DFT results

Sr replacing Hf in monoclinic HfO$_{2}$ was studied in HSE06, where its nearest-neighbour Sr–O distance, charge state 0 equals 2.26 Å, its magnitude of the Sr displacement from its lattice site for defect charge 0 equals 0.18 Å, its nearest-neighbour Sr–O distance, charge state -2 equals 2.26 Å and its magnitude of the Sr displacement from its lattice site for defect charge -2 equals 0.09 Å.

Sr replacing W in WO$_{3}$ (P2$_{1}$/c) was studied in HSE06, where its nearest-neighbour Sr–O distance, charge state +4 equals 2.39 Å, its magnitude of the Sr displacement from its lattice site for defect charge +4 equals 0.41 Å, its nearest-neighbour Sr–O distance, charge state +2 equals 2.32 Å, its magnitude of the Sr displacement from its lattice site for defect charge +2 equals 0.38 Å, its nearest-neighbour Sr–O distance, charge state 0 equals 2.31 Å and its magnitude of the Sr displacement from its lattice site for defect charge 0 equals 0.32 Å.

Within DD-RSH-CAM, Sr replacing Zr in Pb$_{2}$ZrTiO$_{6}$ (R3m) (remark: this charge state isn't settled) is found to have a nearest-neighbour Sr–O distance, charge state +2 of 2.28 Å, a magnitude of the Sr displacement from its lattice site for defect charge +2 of 0.26 Å, a nearest-neighbour Sr–O distance, charge state -2 of 2.27 Å and a magnitude of the Sr displacement from its lattice site for defect charge -2 of 0.06 Å.

Sr replacing In in ZnInGaO$_{4}$ (R3m) was studied in r2SCAN, where its nearest-neighbour Sr–O distance, charge state +1 equals 2.37 Å and its magnitude of the Sr displacement from its lattice site for defect charge +1 equals 0.27 Å.